Calculated properties

| compound | symmetry | functional | atomic volume [Å³ per atom] |
|---|---|---|---|
| CdGdSn2 | P4/mmm, no. 123 | r²SCAN | 25.0 |
| AlHf3Sb2Zr3 | P-62m, no. 189 | r²SCAN | 21.8 |
| Al3Mg7 | C2/m, no. 12 | r²SCAN | 20.3 |
| Br6LaNa2Tl | R3, no. 146 | r2SCAN+rVV10 | 33.5 |
| CFe2RuZn | P4/mmm, no. 123 | r²SCAN | 11.7 |
| Cs3K3HgF8 | R-3m | r²SCAN | 23.3 |
| Ga3La2 | Cmcm, no. 63 | r²SCAN | 25.6 |
| Ag2Cs2S4Zr | P42/mcm, no. 132 | r2SCAN+rVV10 | 28.5 |
| Ba3Mg7Zn2 | R-3m, no. 166 | r²SCAN | 29.6 |
| Y8Si3Te3S | R-3m | r2SCAN+rVV10 | 27.6 |
| HfTa3Mo4 | P4/mmm | r²SCAN | 16.9 |
| Rh5ScSi2Y2 | P4/mbm, no. 127 | r²SCAN | 16.7 |